DFT results

| compound | symmetry | case | functional | remark | result |
|---|---|---|---|---|---|
| 1T-HfSe2 | - | +2.25% shear strain between [11-20] and [1-100] | HSE06+D3 | - | average distance from each atom to its closest neighbor 2.650 Å; d_min(Hf–first shell) 2.650 Å; distance from hafnium to the furthest atom in its first coordination sphere 2.670 Å |
| ZrTeSe4 | C2/m | +3% biaxial strain in the (100) plane, other dimensions held | HSE06+D3 | - | average distance from each atom to its closest neighbor 2.733 Å; d_min(Te–first shell) 2.785 Å; distance from tellurium to the furthest atom in its first coordination sphere 2.793 Å |
| VWZr2C4 | R-3m | on the lattice of VWTi2C4 | r2SCAN meta-GGA | - | average distance from each atom to its closest neighbor 2.113 Å; mean bond length between the Zr site and its 6 nearest neighbours 2.212 Å |
| KInS2 | Pna21 | +2% biaxial strain in the (100) plane, other dimensions held | r2SCAN meta-GGA | - | average distance from each atom to its closest neighbor 2.663 Å; d_min(S–first shell) 2.477 Å; distance from sulfur to the furthest atom in its first coordination sphere 2.508 Å |
| AuGaS2 | I-42d | - | HSE06 hybrid DFT | doubtful: two programs disagree under PBEsol | average distance from each atom to its closest neighbor 2.350 Å; c 10.65 Å |
| Ge2SeTe | - | freestanding sheet, -0.75% biaxial strain in its plane | DFT (PBEsol) | - | average distance from each atom to its closest neighbor 2.598 Å; out-of-plane distance between the outermost atoms 2.867 Å; d_min(Se–first shell) 2.494 Å; distance from selenium to the furthest atom in its first coordination sphere 2.681 Å |
| In2Se5 | Cc | -3% uniaxial strain along [100], other dimensions held | r2SCAN+D3(BJ) | - | average distance from each atom to its closest neighbor 2.495 Å; d_min(In–first shell) 2.543 Å; distance from indium to the furthest atom in its first coordination sphere 2.741 Å |
| CdSe | R-3m | on the lattice of CdTe | HSE06+D3 | - | average distance from each atom to its closest neighbor 2.721 Å; mean bond length between the Se site and its 4 nearest neighbours 2.743 Å |
| ZrTiTa12W2 | Fm-3 | +3% uniaxial strain along [110], other dimensions held | r2SCAN meta-GGA | - | average distance from each atom to its closest neighbor 2.716 Å; d_min(W–first shell) 2.938 Å; distance from tungsten to the furthest atom in its first coordination sphere 3.029 Å |
| Y6AlN7 | I4/mmm | on the lattice of Sc6AlN7 | r2SCAN meta-GGA | - | average distance from each atom to its closest neighbor 2.142 Å; mean bond length between the Y site and its 6 nearest neighbours 2.245 Å |
| YAlCu2O2Se2 | P4mm | on the lattice of YScCu2O2Se2 | r2SCAN meta-GGA | - | average distance from each atom to its closest neighbor 2.232 Å; mean bond length between the Al site and its 4 nearest neighbours 1.922 Å |
| In4AlPAs4 | Cm | +2% biaxial strain in the (001) plane, other dimensions held | r2SCAN meta-GGA | - | average distance from each atom to its closest neighbor 2.581 Å; d_min(P–first shell) 2.489 Å; distance from phosphorus to the furthest atom in its first coordination sphere 2.619 Å |
| TiTe | P-6m2 | on the lattice of ZrTe | r2SCAN meta-GGA | - | average distance from each atom to its closest neighbor 2.928 Å; mean bond length between the Ti site and its 6 nearest neighbours 2.928 Å |
| Zr2TiTaS8 | P-3m1 | on the lattice of Zr2TiVS8 | r2SCAN+D3(BJ) | - | average distance from each atom to its closest neighbor 2.499 Å; mean bond length between the Ta site and its 6 nearest neighbours 2.494 Å |
| beta-InSe | P63/mmc | +3.6% shear strain between [1-100] and [11-20] | HSE06+D3 | - | average distance from each atom to its closest neighbor 2.631 Å; d_min(In–first shell) 2.631 Å; distance from indium to the furthest atom in its first coordination sphere 2.789 Å |
| CuZr | Cm | -4.5% uniaxial strain along [001], other dimensions held | r2SCAN meta-GGA | - | average distance from each atom to its closest neighbor 2.595 Å; d_min(Zr–first shell) 2.588 Å; distance from zirconium to the furthest atom in its first coordination sphere 3.355 Å |
| HgCd3STe3 | R3m | on the lattice of HgZn3STe3 | HSE06 hybrid DFT | - | average distance from each atom to its closest neighbor 2.604 Å; first-shell ⟨d⟩ at the Cd site 2.608 Å |
| MnFe5GeGa | Amm2 | +1.5% uniaxial strain along [010], other dimensions held | DFT (PBEsol) | - | average distance from each atom to its closest neighbor 2.466 Å; d_min(Fe–first shell) 2.435 Å; distance from iron to the furthest atom in its first coordination sphere 2.680 Å |
| CaLaGaGe | Amm2 | on the lattice of CaLaGaSi | r2SCAN meta-GGA | - | average distance from each atom to its closest neighbor 2.879 Å; mean bond length between the Ge site and its 2 nearest neighbours 2.609 Å |
| Cs3RbSn4Bi4 | Cm | -4.5% uniaxial strain along [001], other dimensions held | r2SCAN meta-GGA | - | average distance from each atom to its closest neighbor 3.239 Å; d_min(Rb–first shell) 3.761 Å; distance from rubidium to the furthest atom in its first coordination sphere 3.804 Å |
| SrLaZnNbO6 | P1 | on the lattice of BaLaZnNbO6 | DFT (PBEsol) | - | average distance from each atom to its closest neighbor 2.086 Å; mean bond length between the Sr site and its 12 nearest neighbours 2.869 Å |
| MgHg2ZnTe4 | P-4m2 | +1% uniaxial strain along [001], other dimensions held | HSE06 hybrid DFT | - | average distance from each atom to its closest neighbor 2.773 Å; d_min(Hg–first shell) 2.840 Å; distance from mercury to the furthest atom in its first coordination sphere 2.842 Å |
| Li2Ba2SbBi | P-6m2 | +3% shear strain between [0001] and [11-20] | HSE06 hybrid DFT | - | average distance from each atom to its closest neighbor 3.105 Å; d_min(Ba–first shell) 3.603 Å; distance from barium to the furthest atom in its first coordination sphere 3.731 Å |
| Hf6RhPb2 | P-62m | +2% uniaxial strain along [0001], other dimensions held | r2SCAN meta-GGA | - | average distance from each atom to its closest neighbor 2.870 Å; d_min(Hf–first shell) 2.648 Å; distance from hafnium to the furthest atom in its first coordination sphere 3.560 Å |